Computed values

* Y8As4PSe3 (R-3m), neutral P-on-As antisite (site 1 of 2), 32-atom cell: optPBE-vdW electronic density of states near the Fermi level (within about 0.4 eV) 0.303 states/eV per atom